{"formula": "β-Si₃N₄", "case": "Hᵢ diffusion, q = +1", "xc": "RPA+ on HSE06's orbitals", "remark": "this method missed its lab check", "activation energy for migration along [0 0 1] [eV]": 1.26}
{"formula": "Ga₂SrSe₄ (010)", "sg": "Cccm", "case": "half a layer of Sr termination above Se, from the bulk band edges", "xc": "r2SCAN+rVV10", "ionisation energy [eV]": 4.40}
{"formula": "RhMnZrHf (101)", "sg": "P4mm", "case": "Mn termination above Zr", "xc": "DFT (r2SCAN)", "work function [eV]": 3.90}
{"formula": "ordered InSb₀.₅As₀.₅", "sg": "P-4m2", "case": "dilute Sc solute", "xc": "r2SCAN+rVV10", "remark": "it replaces In; with a chemical potential of -0.4 eV for the replaced atom", "enthalpy of solution from the pure element [eV]": -1.38}
{"formula": "NiPSe4", "sg": "C2/m", "xc": "r2SCAN+rVV10", "mean atomic volume [Å³ per atom]": 20.2}
{"formula": "NdNi2Si2", "sg": "I4/mmm", "case": "(101) surface, ending in half a plane of Nd over Ni", "xc": "DFT (r2SCAN)", "isotropic surface stress f (tensile positive) [N/m]": 1.1}
{"formula": "Sn₂Mn₃Ge (10-10)", "sg": "P6/mmm", "case": "Sn termination above 2 Mn and, on the other side, MnGe termination above Sn", "xc": "DFT (r2SCAN)", "avg. surface energy γs [J/m2]": 1.04, "mean direction-averaged surface stress (tensile positive) [N/m]": 0.4}
{"formula": "TcPuB₄ (100)", "sg": "Pbam", "case": "B (out of PuTcB₂) termination above B, PuTcB (out of PuTcB₂) and B", "xc": "DFT (r2SCAN)", "work function [eV]": 3.96}
{"formula": "Ni₃B₂O₆ kotoite (010)", "case": "O termination above half a layer of B, 2 O and 3 Ni", "xc": "r2SCAN+U", "occupied surface-state energy relative to the VBM [eV]": 1.76, "depth of empty surface states below the conduction band minimum [eV]": 0.62, "isotropic surface stress f (tensile positive) [N/m]": -0.5}
{"formula": "BaCa(CO3)2", "sg": "P21/m", "case": "(100) surface, ending in 3 O over Ca", "xc": "DFT (r2SCAN)", "surface energy γ [J/m2]": 0.46}
{"formula": "SrThBr6", "sg": "Pmma", "case": "Se on Br's site, site 4i at 0.07 0 0.86, in the growth that favours it most", "xc": "r2SCAN+rVV10 with HSE06 band edges", "formation energy for EF in the middle of the band gap [eV]": 0.59}
{"formula": "ZnCd₂Se₃", "sg": "Imm2", "case": "vacancy on the Zn sublattice (V(Zn))", "xc": "r2SCAN+rVV10 with HSE06 band edges", "trap level Et − Ev (1-/2-) [eV]": 0.87, "trap depth Ec − Et (1-/2-) [eV]": 0.84}
{"formula": "columbite-type V₂ZnO₆ (110)", "case": "O termination above O and V, from the bulk band edges", "xc": "DFT (r2SCAN)", "ionisation energy [eV]": 8.80}
{"formula": "InPd₆Ti (100)", "sg": "P4/mmm", "case": "TiPd₂In termination above 4 Pd", "xc": "DFT (r2SCAN)", "work function [eV]": 4.38}
{"formula": "trigonal Y₂O₂S (10-10)", "case": "half a layer of S termination above YO", "xc": "DFT (r2SCAN)", "surface energy γ [J/m2]": 1.30}
{"formula": "bodieite (Bi₂SO₁₀Te₂)", "case": "vacancy on the Te sublattice (V(Te)), in the growth that favours it most", "xc": "r2SCAN with HSE06 band edges", "remark": "further charges may be stable", "charge-state -4 formation energy (EF at the VB maximum) [eV]": 13.03}
{"formula": "Y11Sn10", "sg": "I4/mmm", "case": "(001) surface, ending in half a plane of Y over Sn and, on the other side, ending in half a plane of Y over Y4Sn8", "xc": "DFT (r2SCAN)", "avg. surface energy γs [J/m2]": 1.05, "mean direction-averaged surface stress (tensile positive) [N/m]": 0.8}
{"formula": "bixbyite In₂O₃", "case": "Hf-O pair (Hf(In)–Oᵢ)", "xc": "hybrid DFT (HSE06)", "total spin moment for q = +2 [μB]": 1, "total spin moment for q = +1 [μB]": 0, "total spin moment for q = -1 [μB]": 0}
{"formula": "Zr₂WO₁₂P₂", "sg": "Pbcn", "case": "F-for-O substitution (F(O)), site 8d at 0.03 0.17 0.42", "xc": "r2SCAN with HSE06 band edges", "remark": "further charges may be stable", "zero-phonon line for hole capture in charge state 0 [eV]": 3.88, "lattice relaxation energy for hole capture by the 0 charge state [eV]": 1.19, "mean phonon energy Eph for capture of a hole by the 0 charge state [meV]": 93, "lower bound on the Huang–Rhys factor S for hole capture in charge state 0": 12.8, "classical barrier for nonradiative hole capture in charge state 0 [eV]": 1.52, "vertical emission energy for radiative hole capture by the 0 state [eV]": 2.69}
{"formula": "Mo₃N₂ (01-12)", "sg": "R-3m", "case": "N termination above Mo", "xc": "DFT (r2SCAN)", "surface energy γ [J/m2]": 2.78}
{"formula": "beta-GeSe2", "sg": "P21/c", "case": "(011) surface, ending in 2 Se over Se, Se, Ge and 2 Ge, from the bulk band edges", "xc": "hybrid DFT (HSE06)", "ionisation energy [eV]": 6.30}
{"formula": "β-TaLi₃O₄", "case": "vacancy on the O sublattice (V(O)), site 8f at 0.2 0.12 0.37", "xc": "r2SCAN with HSE06 band edges", "remark": "further charges may be stable", "trap level Et − Ev (2+/1+) [eV]": 3.83, "trap depth Ec − Et (2+/1+) [eV]": 2.38, "trap level Et − Ev (1+/0) [eV]": 4.70, "trap depth Ec − Et (1+/0) [eV]": 1.52, "trap level Et − Ev (0/1-) [eV]": 5.35, "trap depth Ec − Et (0/1-) [eV]": 0.86}
{"formula": "defect chalcopyrite Ga₂HgS₄ (100)", "case": "half a layer of S termination above half a layer of S and HgGa₂, from the bulk band edges", "xc": "hybrid DFT (HSE06)", "ionisation energy [eV]": 7.54}
{"formula": "C₁₄H₂₈CoN₂O₁₂ (011)", "sg": "P-1", "case": "HO₂ termination above H, from the bulk band edges", "xc": "hybrid DFT (HSE06)", "ionisation energy [eV]": 6.70}